Calculated properties

Crystal & Symmetry & System & Functional & Remark & Formation energy [eV] \\
\hline
chalcopyrite copper gallium telluride & I4̄2d & neutral Li interstitial, 32-atom cell, from the pure elements & PW91 & doubtful: it includes the strain energy of another functional's geometry & -0.3 \\
NbSe₂ (niobium diselenide) & - & neutral Se-site vacancy in a sheet, 36-atom cell, Se-rich & PET-OMAD-S (machine-learned potential) & - & 2.5 \\
Cd4SSeTe2 & R3m & neutral Cd interstitial, 32-atom cell, from the pure elements & DFT (PBEsol) & - & 1.7 \\
LaAlSi & I4₁md & neutral La-on-Al antisite, 30-atom cell, from the pure elements & WC & doubtful: it includes the strain energy of another functional's geometry & 2.5 \\
Y₂Sc₂AlN₅ & R3̄m & neutral Sc-on-Y antisite, 30-atom cell, from the pure elements & DFT (PBEsol) & - & -0.6 \\
Li₂ClBr & R3̄m & neutral Cl-on-Br antisite, 28-atom cell, from the pure elements & DFT (PBE) & - & -0.5 \\
rutile tin dioxide & P4₂/mnm & neutral Li interstitial, 24-atom cell, Sn-rich & DFT (PBE) & doubtful: it includes the strain energy of another functional's geometry & -0.7 \\
HfRu & Cmmm & neutral Hf-site vacancy, under -2% of biaxial strain in the (110) plane, 32-atom cell, Ru-rich & DFT (PBEsol) & - & 2.5 \\
MnB₂ (manganese diboride) & P6/mmm & neutral Mn-site vacancy, 24-atom cell, B-rich & PET-OMat-S (machine-learned potential) & not the ground state & 0.3 \\
Cd₃Hg₃SSe₅ & P3m1 & neutral S-on-Se antisite (site 1 of 5), 36-atom cell, from the pure elements & DFT (PBEsol) & - & 0.0 \\
Al4PAs2Sb & P-42m & neutral As-on-P antisite, 64-atom cell, from the pure elements & PET-MAD-S 1.6+D3(BJ) (machine-learned potential) & - & 0.1 \\
ZrTiS₄ & P3̄m1 & neutral H interstitial, 24-atom cell, from the pure elements & vdW-DF-C09 & doubtful: it includes the strain energy of another functional's geometry & 0.1 \\
ZnSiN₂ (zinc silicon nitride) & P3m1 & neutral Cu interstitial, 36-atom cell, from the pure elements & DFT (PBEsol) & - & 2.1 \\
CsTlPb₂F₆ & R3 & neutral Pb-site vacancy (site 2 of 2), 30-atom cell, from the pure elements & PET-MAD-S 1.6 (machine-learned potential) & - & 4.1 \\
Sc3InGaN5 & Cm & neutral Sc vacancy (site 3 of 3), 30-atom cell, from the pure elements & MACE-MPA-0 (machine-learned potential) & - & 7.0 \\
SmOCl (samarium oxychloride) & P4/nmm & neutral O-site vacancy, 24-atom cell, from the pure elements & DFT (PBEsol) & - & 2.9 \\
HfZrSi₂O₈ & I4̄ & neutral Si-site vacancy (site 2 of 2), 60-atom cell, from the pure elements & PET-OMat-S (machine-learned potential) & - & 13.4 \\
NaAu2 & I41/amd & neutral Au vacancy, under -0.5% of biaxial strain in the (001) plane, 24-atom cell, Na-rich & PBE+D4 & doubtful: it includes the strain energy of another functional's geometry & 0.7 \\
ScAlN₂ & C2/m & neutral Al-site vacancy, under +1% of biaxial strain in the (11-20) plane ({110} on the underlying cubic axes), 36-atom cell, from the pure elements & DFT (LDA) & doubtful: it includes the strain energy of another functional's geometry & 8.1 \\
Cs₂SnBrI₅ & I4mm & neutral I-on-Sn antisite, 36-atom cell, from the pure elements & AM05 & doubtful: it includes the strain energy of another functional's geometry & 3.2 \\
In2Bi & P-6m2 & neutral In vacancy (11-fold site), 27-atom cell, Bi-rich & DFT (PBE) & doubtful: it includes the strain energy of another functional's geometry & 0.1 \\
In₂Al₃Sb₅ & Cm & neutral Al-on-Sb antisite (site 5 of 5), 30-atom cell, from the pure elements & PET-OMat-S (machine-learned potential) & - & 2.0 \\
GaAl2Sb3 & P3m1 & neutral Sb vacancy (next to 4 Al), 24-atom cell, from the pure elements & PW91 & doubtful: it includes the strain energy of another functional's geometry & 3.2 \\
HfMoCN & P3m1 & neutral Mo-site vacancy, 36-atom cell, from the pure elements & DFT (LDA) & - & 5.5 \\